r2SCAN+rVV10 gives NiAuBi4 [C2/c] a Ni–Bi nearest-neighbor distance of 2.70 Å and an Au–Bi nearest-neighbor distance of 2.98 Å.
DFT (r2SCAN) gives Ba2GaSi [P21/m] an average volume per atom of 33.8 Å^3/atom.
DFT (r2SCAN) gives the magnesium titanium rhodium boride MgTi2Rh5B2 [P4/mbm] a density of states at the Fermi energy of 0.26 per eV per atom.
DFT (r2SCAN) predicts that the strontium calcium iridium oxide Sr2CaIrO6 [Fm-3m] has an avg. Bader charge (Sr) of 1.66 e, an avg. Bader charge (Ca) of 1.54 e, an avg. Bader charge (Ir) of 2.34 e and an avg. Bader charge (O) of -1.20 e.
DFT (r2SCAN) predicts that the strontium magnesium neptunium oxide Sr2MgNpO6 [P21/c] has a m_e* (DOS) of 20 m₀, a conduction-band effective DOS at 300 K of 2.3e+21 cm^-3, an energy separation to the next conduction band of the same spin of 0.00 eV, a m*_DOS,h of 41 m₀, a N_v at 300 K of 6.6e+21 cm^-3 and a splitting between the top valence band and the next same-spin band of 0.67 eV.
r2SCAN+rVV10 gives S8O [Pca21] an avg. Bader charge (S) of 0.16 e and an avg. Bader charge (O) of -1.24 e.
DFT (r2SCAN) predicts that the yttrium tantalum aluminum nitride Y2Ta4Al3N3 [C2/c] has a N 2p orbital occupancy per atom of 4.0 and a band center ε_2p − E_F of occupied N states of -6.11 eV.
DFT (r2SCAN) gives intermetallic La2Pd2Zn [P4/mbm] an avg. Bader charge (La) of 1.41 e, an avg. Bader charge (Pd) of -1.17 e and an avg. Bader charge (Zn) of -0.48 e.
DFT (r2SCAN) predicts that phenakite-type Li2BeF4 has an energy separation ΔE to the next valence band of 0.00 eV.
DFT (r2SCAN) gives intermetallic LaIr2Al3 [P6/mmm] a formation energy from the elements of -0.83 eV per atom.
hybrid DFT (HSE06) gives the lithium mercury bromide Li2HgBr4 [I-4] a computed minimum vertical gap between the valence and conduction bands of 3.60 eV, a computed band gap including spin-orbit coupling of 3.43 eV and a computed lowest direct bandgap including spin-orbit interaction of 3.43 eV.
DFT (r2SCAN) gives the barium iridium gold germanide Ba2IrAuGe [P4/nmm] a formation energy from the elements of -0.66 eV per atom.
DFT (r2SCAN) gives intermetallic Zn2Ga8Al [C2/m] a Zn 3d orbital occupancy per atom of 9.9, a band center ε_3d − E_F of occupied Zn states of -7.91 eV, a Ga 4s orbital occupancy per atom of 1.2, a band center ε_4s − E_F of occupied Ga states of -5.90 eV, a Ga 4p orbital occupancy per atom of 2.0 and a band center ε_4p − E_F of occupied Ga states of -3.87 eV.
r2SCAN with spin–orbit coupling gives the sodium gold hydride NaAuH2 [R-3m] a valence-band spin-splitting energy of 0.00 meV, a valence-band spin-splitting constant of 0.00 eV Å, a spin splitting of the conduction band of 0.00 meV and a spin-splitting parameter α of the conduction band of 0.00 eV Å.
DFT (r2SCAN) gives intermetallic CaRh2IrGa4 [R-3m] a lightness in the CIE L*a*b* color space of 78, an a* of -2, a colour coordinate b* of 8 and a C* of 9.
r2SCAN+U gives the plutonium vanadium fluoride PuVF6 [P-1] a V–F nearest-neighbor distance of 1.91 Å and a Pu–F nearest-neighbor distance of 2.28 Å.
DFT (r2SCAN) predicts that Zr4SnC2P [P-6m2] has a Zr 4d orbital occupancy per atom of 2.9, a Sn 5s orbital occupancy per atom of 1.5, a band center ε_5s − E_F of occupied Sn states of -7.49 eV, a Sn 5p orbital occupancy per atom of 2.8, a band center ε_5p − E_F of occupied Sn states of -2.73 eV and a C 2p orbital occupancy per atom of 3.3.
hybrid DFT (HSE06) predicts that Zn2(O2)F4 [Cm] has a computed minimum vertical gap between the valence and conduction bands of 4.82 eV.
DFT (r2SCAN) gives intermetallic Y2Au4Zn [C2/m] a C11 of 155 GPa, a C12 of 89.3 GPa, a C13 of 55.3 GPa, a C22 of 158 GPa, a C23 of 62.7 GPa and a C33 of 204 GPa.
DFT (r2SCAN) predicts that NH4MnAs3S6 [R3] has a modulus of the manganese nuclear quadrupole coupling e²Qq/h of 7.44 MHz, a highest-frequency Mn NQR line of 2.23 MHz, an EFG V_zz (As) of -21.5 ×10²¹ V/m², a η_Q(As) of 0.29, a modulus of the arsenic nuclear quadrupole coupling e²Qq/h of 162 MHz and a highest-frequency As NQR line of 82.0 MHz.
DFT (r2SCAN) predicts that intermetallic Ti6CoIn2 [P-62m] has an In 5p orbital occupancy per atom of 2.7 and a band center ε_5p − E_F of occupied In states of -2.24 eV.
DFT (r2SCAN) predicts that intermetallic Hf3Cu2Zn3 [P-62m] has a spectral extent of optical hyperbolicity of 0.00 eV and an interband ε_2 averaged over 800–2500 nm of 29.
DFT (r2SCAN) predicts that intermetallic Mg12RhIn3 [P4/mmm] has a ħω_p (intraband, unscreened) of 6.11 eV, a lowest bare plasma energy over all polarisations of 5.57 eV, a lowest volume plasmon energy E_p of 11.91 eV, a Q_LSP (−ε′/ε″) at 633 nm of 1.4, an opaque-surface solar absorptance α_sol of 19 % and a luminous transmittance T_lum for a 10 nm thin film of 21 %.
r2SCAN+rVV10 predicts that C16H12MnN8 [C2/c] has a max. atomic-sphere spin moment m_s of 4.18 μ_B, a splitting between spin-up and spin-down bands averaged over the top 1 eV of filled states of 0.004 eV, an average spin splitting within 1 eV above the conduction band minimum of 0.014 eV and a relative energy of the lowest-lying non-altermagnetic spin structure (lowest altermagnet taken as zero) of 0.0 meV per magnetic atom.
DFT (r2SCAN) gives Sr2RuGaN [P4/mmm] a bare plasma frequency ω_pl of 4.46 eV, an rms Fermi velocity ⟨v_F²⟩^(1/2) of 6.39 ×10⁵ m/s, a ρλ of 16.6 ×10⁻¹⁶ Ω m², a lowest Drude plasma frequency of 4.34 eV, a plasma frequency along the direction where it is highest of 4.51 eV and a ρλ product along the best axis of 16.4 ×10⁻¹⁶ Ω m².
DFT (r2SCAN) gives Ca2Pd3P3 [Immm] an avg. Bader charge (Ca) of 1.44 e, an avg. Bader charge (Pd) of -0.36 e and an avg. Bader charge (P) of -0.60 e.
DFT (r2SCAN) predicts that intermetallic Ca3PtZn [P21/c] has an avg. Bader charge (Ca) of 1.27 e, an avg. Bader charge (Pt) of -2.48 e and an avg. Bader charge (Zn) of -1.32 e.
r2SCAN+rVV10 predicts that the potassium lanthanum yttrium selenide K3La2YSe6 [C2/m] has an electron band mass of 0.63 m₀.
DFT (r2SCAN) gives Y2Ni3PtGe4 [P-4m2] a PDOS(E_F) of yttrium 4d orbitals per eV per atom of Y of 0.50, a PDOS(E_F) of nickel 3d orbitals per eV per atom of Ni of 0.47, a PDOS(E_F) of platinum 5d orbitals per eV per atom of Pt of 0.34, a PDOS(E_F) of germanium 4s orbitals per eV per atom of Ge of 0.040 and a PDOS(E_F) of germanium 4p orbitals per eV per atom of Ge of 0.26.
r2SCAN+rVV10 shifted to the HSE06 gap predicts that the barium zinc tin fluoride BaZnSn2F8 [P-1] has a photon energy at which the direct absorption coefficient reaches 1 μm⁻¹ of 4.78 eV, a computed optical absorption onset relative to E_g of 0.16 eV, a photon energy at which the direct absorption coefficient reaches 10 μm⁻¹ of 4.90 eV, an absorption coefficient at 589 nm from direct transitions of 0.00 per μm and a limiting efficiency of a 0.5-micrometre-thick solar cell based on the direct absorption spectrum of 0.0 %.
DFT (r2SCAN) predicts that the yttrium copper aluminum germanide Y2Cu4AlGe3 [P-4m2] has a shear modulus of 57.5 GPa, an E of 147 GPa, a lateral contraction ratio ν of 0.28, a calculated density of 6.77 g cm⁻³, a bulk modulus under hydrostatic loading of 111 GPa and a universal anisotropy factor A_U of 0.44.
DFT (r2SCAN) predicts that PtSb [P21/m] has a Pt 5d orbital occupancy per atom of 9.0, a band center ε_5d − E_F of occupied Pt states of -3.81 eV, a Sb 5s orbital occupancy per atom of 1.7, a band center ε_5s − E_F of occupied Sb states of -9.81 eV, a Sb 5p orbital occupancy per atom of 3.2 and a band center ε_5p − E_F of occupied Sb states of -4.35 eV.